Calculated properties

Calculations on CH3CH2CH2CH3 adsorbed on Si-terminated C54-TiSi2(111) with detailed balance with unit sticking on optB88-vdW//rev-vdW-DF2 (remark: the same calculation in rev-vdW-DF2 missed its lab check on binding energies) yield a common logarithm of the desorption rate coefficient k$_{des}$ in s⁻¹ at 200 °C of 10.8, a common logarithm of the desorption rate coefficient k$_{des}$ in s⁻¹ at 300 °C of 11.5 and a common logarithm of the desorption rate coefficient k$_{des}$ in s⁻¹ at 400 °C of 12.0. With r²SCAN+rVV10, we obtain for tungsten cluster containing 6 atoms, supported on ruthenium(0001) (lowest form found, unreacted with the surface) (remark: this method missed its lab check; a larger cell may hold a lower, longer shape; the program warned about an electronic state) a cluster binding energy per atom vs. separated adatoms on the surface (positive = bound) of 0.19 eV, an adatom detachment energy (one atom, final state an isolated adatom) of 0.65 eV, an E$_{form}$ per atom (vs. bulk metal) of 1.33 eV, a binding energy per atom relative to free atoms (positive = bound) of 7.02 eV, an energy required to break up into separate 4- and 2-atom clusters on the surface of 1.40 eV and an energy required to break up into separate 3- and 3-atom clusters on the surface of 1.25 eV.